DFT results

Crystal	Space group	Case	Theory	Calculated band gap [eV]
(010) monoclinic C2PS3Y6 surface	C2/m, monoclinic	5.6 Å film	PBEsol	0.00
Li2PdBr6	P-31m	sheet, 1 layer	r²SCAN	1.62
orthorhombic AuRhSb2Ta12	Pmm2, orthorhombic	-	PBEsol+DMFT	0.00
(110) tetragonal Hf2PtV surface	P4/mmm, tetragonal	9.2 Å film	PBEsol	0.00